Simulation summary

LDA gives TaNbFe (Fmmm) a density of states within about 0.2 eV of the Fermi level of 1.064 states/eV per atom.
HSE06 gives VCu3 (P63/mmc) (remark: not the ground state) a density of states within about 0.2 eV of the Fermi level of 0.338 states/eV per atom, a spin polarisation near the Fermi level of 0.72 %, a shear modulus (Hill average) of 42.32 GPa, a Young's modulus (Hill average) of 113.0 GPa, an elastic constant C11 of 174.6 GPa and an elastic constant C12 of 108.5 GPa.
r²SCAN gives IrCoRhAl4 (Amm2) (-1% isotropic strain within the (001) plane) a density of states within about 0.2 eV of the Fermi level of 0.368 states/eV per atom, an energy relative to the unstrained cell of 3.345 meV/atom and a mean in-plane stress, positive in tension of -3.905 GPa.
HSE06 predicts that Ga3AlN2As2 (Pm) (+1% isotropic strain within the (001) plane) has a density of states within about 0.2 eV of the Fermi level of 0.009 states/eV per atom.
r²SCAN predicts that Hf3VRh4 (I4/mmm) has a density of states within about 0.2 eV of the Fermi level of 0.793 states/eV per atom, a spin polarisation near the Fermi level of 45.06 % and a largest spin moment on one atom of 2.377 μB.
PBEsol gives Ga2Al2N3P (Cm) (-1% uniaxial strain along [001]) a density of states within about 0.2 eV of the Fermi level of 0.028 states/eV per atom, an energy relative to the unstrained cell of 0.782 meV/atom and a uniaxial stress, positive in tension of -1.914 GPa.
TPSS gives W2Co3Al (P4/mmm) a density of states within about 0.2 eV of the Fermi level of 0.463 states/eV per atom.
HSE06 predicts that Ir3Co (I4/mmm) has a density of states within about 0.2 eV of the Fermi level of 0.533 states/eV per atom, a spin polarisation near the Fermi level of -16.69 % and a largest spin moment on one atom of 2.265 μB.
WC gives LaAgInGa2 (Imm2) (in the unit cell of LaCuInGa2) a density of states within about 0.2 eV of the Fermi level of 0.302 states/eV per atom.
WC predicts that Ba2CaTaS6 (C2/m) has a density of states within about 0.2 eV of the Fermi level of 0.820 states/eV per atom.
optPBE-vdW predicts that NbWMoTe6 (Cm) has a density of states within about 0.2 eV of the Fermi level of 0.472 states/eV per atom.
HSE06 gives CoFe (Pnma) a density of states within about 0.2 eV of the Fermi level of 0.289 states/eV per atom, a spin polarisation near the Fermi level of -27.99 % and a largest spin moment on one atom of 3.239 μB. When CoFe (Pm-3m) is measured, the ordered moment is 2.8 μB (for Fe, ordered alloy, approximate, neutron diffraction and magnetization).
LDA predicts that TiMnRh2 (P4/mmm) (remark: not the ground state; doubtful: it relaxed to a cell whose proportions differ from the given one's by over 8%) has a density of states within about 0.2 eV of the Fermi level of 1.014 states/eV per atom, a mean Fermi velocity of 3.706 10⁵ m/s, a spin polarisation near the Fermi level of -31.52 %, a largest spin moment on one atom of 2.550 μB, a magnetocrystalline anisotropy (positive for an easy axis) of -0.057 meV/atom and a magnetocrystalline anisotropy per volume (positive for an easy axis) of -0.694 MJ/m³.
optB88-vdW predicts that Sc5IrGa2 (I4/mmm) (in the unit cell of Ti5IrGa2) has a density of states within about 0.2 eV of the Fermi level of 0.988 states/eV per atom.
PBEsol gives Ag5Li3 (P4/mmm) (-0.5% isotropic strain within the (110) plane) a density of states within about 0.2 eV of the Fermi level of 0.337 states/eV per atom, an energy relative to the unstrained cell of 0.238 meV/atom and a mean in-plane stress, positive in tension of -0.298 GPa.
OFR2 gives K2FeRuO6 (R3m) a density of states within about 0.2 eV of the Fermi level of 0.268 states/eV per atom, a spin polarisation near the Fermi level of -11.27 % and a largest spin moment on one atom of 1.357 μB.